1. trigonal iron nickel telluride (FeNiTe₂) (P-3m1), (11-20) surface, 3.9-Å-thick slab: MACE-MPA-0 (machine-learned potential) E_surf 0.18 J/m²
2. orthorhombic ordered In₀.₅Al₀.₅N (Pna2₁), (010) surface, 6.6-Å-thick slab: r2SCAN (remark: doubtful: it includes the strain energy of another functional's geometry) E_surf 1.94 J/m²
3. InGaO3 (R-3), (0001) surface, 14.3 Å film: PBEsol (remark: doubtful: it includes the strain energy of another functional's geometry) E_surf 1.22 J/m²
4. β-silicon nitride, (0001) surface, 5.8-Å-thick slab: PBEsol E_surf 2.79 J/m² [lab value: Si3N4 (phase not stated): mean surface energy 1.8 J/m² (powder, clean, not oxidised)]
5. rhombohedral intermetallic RuIr (R-3m), (11-20) surface, 9.5-Å-thick slab: revPBE (remark: doubtful: it includes the strain energy of another functional's geometry) E_surf 2.76 J/m²
6. tetragonal CNTiZr (P4/mmm), (110) surface, 6.7-Å-thick slab: r2SCAN E_surf 1.34 J/m²
7. cubic AlN (aluminum nitride) (Fm-3m), (001) surface, 10.1-Å-thick slab: MEAM (force field) E_surf 1.58 J/m²
8. YInN2 (I41/amd), (001) surface, 4.7 Å film: MACE-MPA-0 (machine-learned potential) E_surf 0.88 J/m²
9. tetragonal tungsten titanium oxide (WTiO₄) (I-4m2), (100) surface, 3.9-Å-thick slab: LDA (remark: doubtful: it includes the strain energy of another functional's geometry) E_surf 1.20 J/m²
10. orthorhombic titanium tantalum niobium carbide (TiTaNbC₃) (Imm2), (010) surface, 8.9-Å-thick slab: rev-vdW-DF2 (remark: doubtful: it includes the strain energy of another functional's geometry) E_surf 1.84 J/m²
11. rhombohedral As₂In₅NP₂ (R3m), (11-20) surface, 8.3-Å-thick slab: PBE E_surf 0.36 J/m²
12. Li2GaAlO4 (C2/m), (010) surface, 5.7 Å film: SevenNet-0 (machine-learned potential) E_surf 1.50 J/m²